Q: What does DFT-PBEsol give for Bi substituting for Pt in Pt2Si (I4/mmm) (1 in 32)?
A: The substitution energy E_sub is 4.07 eV.

Task: estimate the r2SCAN+SOC result for Sc substituting for Y in LaY2Pd9 (P4/mmm) (1 in 4) (remark: doubtful: it includes the strain energy of another functional's geometry).
Answer: substitution energy E_sub 0.16 eV

Task: estimate the DFT (LDA) result for a germanium-on-aluminum substitution (next to 6 Al and 6 V) in tetragonal V₂Al₃ (P4/m) (1 in every 18 substituted) (remark: doubtful: it includes the strain energy of another functional's geometry).
Answer: substitution energy E_sub 0.15 eV

Task: estimate the DFT (r2SCAN) result for an antimony-on-tellurium substitution (site 2 of 3) in orthorhombic Zn₃SeTe₂ (Pmm2) (1 in every 8 substituted).
Answer: substitution energy E_sub 1.65 eV